r²SCAN predicts that sodium on the silicon site in dinickel silicide (Pnma) has a net Bader charge of sodium of 0.73 e, a Na magnetic moment of 0 μB, a relaxation volume ΔV_rel of 5.6 Å3, a d_min(Na-Ni) of 2.43 Å and a d_min(Na-Si) of 3.01 Å.